Compound	Space group	Theory	Remark	D(E) averaged from about 0.4 eV below to about 0.4 eV above EF [states/eV per atom]
Be2Cr	P63/mmc	vdW-DF-cx	doubtful	0.368
InAlPSb	R3m	r2SCAN+rVV10	-	0.068